formula & symmetry & case & theory & remark & C_Q(⁹³Nb) [MHz] \\
\hline
monoclinic HfO2 & P21/c & F on O's site next to Nb on Hf's site, charge -1, spin 1/2, on the O site with 3 Hf at a mean 2.08 Å, about C1 symmetry, nucleus: Nb with 6 O at 2.10 to 2.28 Å and 1 F at 2.24 Å, part of the defect and with the most spin & DD-PBE0 on HSE06 geometries & not checked against measurements; this charge is never the stable one; the sign means little, as η is near 1 & 32.5 \\